Ga₂BiScO₆ (P3̄, no. 147), on the lattice of YScGa2O6 | mBEEF | direction-averaged hole mass mh (harmonic mean) 1.738 m_e
Ta₂O₅ (tantalum pentoxide) (C2/m, no. 12), -1.5% biaxial strain in the (010) plane | WC | direction-averaged hole mass mh (harmonic mean) 1.237 m_e
LiAg2InCl6 (R3), on the lattice of LiAg2BiCl6 | PBEsol (remark: doubtful) | direction-averaged hole mass mh (harmonic mean) 2.428 m_e
CaS (calcium sulfide) (P6₃/mmc, no. 194) | PBEsol | direction-averaged hole mass mh (harmonic mean) 0.490 m_e